AgAlZr(10-10) slab (space group P-62m, hexagonal), 5.9 Å slab
functional: PET-OMAD-S (machine-learned potential)
surface energy: 1.87 J/m2

BCCoZr(100) slab (space group P4/nmm, tetragonal), 10.1 Å slab
functional: HSE06
remark: doubtful: it includes the strain energy of another functional's geometry
surface energy: 3.05 J/m2

CdZnTe2 (space group Pmc21), (110) surface, 11.5 Å film
functional: HSE12
remark: doubtful: it includes the strain energy of another functional's geometry
surface energy: 0.22 J/m2

AgFO(010) slab (space group C2/m, monoclinic), 4.8 Å slab
functional: r²SCAN
surface energy: 0.21 J/m2

As3Ga3In2Sb2(010) slab (space group Cm, monoclinic), 4.2 Å slab
functional: vdW-DF2
remark: doubtful: it includes the strain energy of another functional's geometry
surface energy: 0.32 J/m2

In2Pd3Zn(101) slab (space group P4/mmm, tetragonal), 9.0 Å slab
functional: PET-MAD-S 1.6 (machine-learned potential)
surface energy: 1.29 J/m2

RbBS2 (space group R-3c), (10-10) surface, 7.6 Å film
functional: r2SCAN+D3(BJ)+SOC
remark: doubtful: it includes the strain energy of another functional's geometry
surface energy: 0.34 J/m2

half-Heusler PtSbYb(110) slab, 9.2 Å slab
functional: PET-OMat-S (machine-learned potential)
surface energy: 1.09 J/m2

Nb5W2(100) slab (space group I4/mmm, tetragonal), 6.4 Å slab
functional: r²SCAN
surface energy: 3.09 J/m2

Mg3Rh2Zn4 (space group C2/m), (100) surface, 8.3 Å film
functional: HSE06
remark: doubtful: it includes the strain energy of another functional's geometry
surface energy: 1.44 J/m2

Al2Co3Cu(110) slab (space group P4mm, tetragonal), 5.9 Å slab
functional: PET-OMat-S (machine-learned potential)
surface energy: 1.79 J/m2

Ti5Nb (space group Amm2), (010) surface, 9.8 Å film
functional: HSE06
remark: doubtful: it includes the strain energy of another functional's geometry
surface energy: 2.02 J/m2

iron(II) diphosphate(010) slab (space group C2/m, monoclinic), 8.0 Å slab
functional: optB88-vdW
remark: doubtful: it includes the strain energy of another functional's geometry
surface energy: 0.73 J/m2

GaLaRh(10-10) slab (space group P-62m, hexagonal), 12.3 Å slab
functional: HSE06
remark: doubtful: it includes the strain energy of another functional's geometry
surface energy: 1.09 J/m2

MgSb2Zr(10-10) slab (space group P-3m1, trigonal), 14.1 Å slab
functional: PET-OMat-S (machine-learned potential)
surface energy: 0.67 J/m2

CdZn2SeTe2 (space group I-4m2), (100) surface, 4.3 Å film
functional: r²SCAN
surface energy: 0.25 J/m2

PdPtSe2Te2(010) slab (space group Pc, monoclinic), 19.6 Å slab
functional: HISS+SOC
remark: doubtful: it includes the strain energy of another functional's geometry
surface energy: 0.08 J/m2

MgRh4Sb2Y(11-20) slab (space group R-3m, rhombohedral), 4.4 Å slab
functional: r²SCAN
surface energy: 1.06 J/m2

CaFeGe2Mn(100) slab (space group I-4m2, tetragonal), 5.8 Å slab
functional: PET-OMat-S (machine-learned potential)
surface energy: 1.27 J/m2

MgZn4Zr5(101) slab (space group P4/mmm, tetragonal), 13.0 Å slab
functional: AM05
remark: doubtful: it includes the strain energy of another functional's geometry
surface energy: 1.95 J/m2

PdZn3(100) slab (space group I4/mmm, tetragonal), 7.4 Å slab
functional: r2SCAN+SOC
remark: doubtful: it includes the strain energy of another functional's geometry
surface energy: 1.41 J/m2

CuHfPdTi(110) slab (space group P4mm, tetragonal), 9.1 Å slab
functional: PBEsol
surface energy: 1.87 J/m2

I2RbTl(11-20) slab (space group R3m, rhombohedral), 12.3 Å slab
functional: HSE06
surface energy: 0.13 J/m2

lithium azide(11-20) slab (space group R-3m, rhombohedral), 6.5 Å slab
functional: r²SCAN
surface energy: 0.19 J/m2

rhombohedral sodium azide(10-10) slab, 8.4 Å slab
functional: HSE06
surface energy: 0.40 J/m2

BaMgPt2Al (space group I-4m2), (100) surface, 4.3 Å film
functional: rVV10
remark: doubtful: it includes the strain energy of another functional's geometry
surface energy: 0.97 J/m2

Co3Ni2Pt4(100) slab (space group C2/m, monoclinic), 7.8 Å slab
functional: HISS
remark: doubtful: it includes the strain energy of another functional's geometry
surface energy: 1.78 J/m2

Y5Ru4Ga (space group P4/mmm), (101) surface, 13.3 Å film
functional: WC
remark: doubtful: it includes the strain energy of another functional's geometry
surface energy: 1.92 J/m2

CdPb2SnTe4(110) slab (space group P4mm, tetragonal), 12.6 Å slab
functional: PET-OMAD-S (machine-learned potential)
surface energy: 0.17 J/m2

CCoCr2(010) slab (space group Pnma, orthorhombic), 9.7 Å slab
functional: mBEEF
remark: doubtful: it includes the strain energy of another functional's geometry
surface energy: 2.22 J/m2

GeMg2O6Si(010) slab (space group P21/c, monoclinic), 10.1 Å slab
functional: HSE06
surface energy: 1.39 J/m2

CdHg2Se5Zn2(11-20) slab (space group R3m, rhombohedral), 8.4 Å slab
functional: PET-MAD-S 1.6 (machine-learned potential)
surface energy: 0.27 J/m2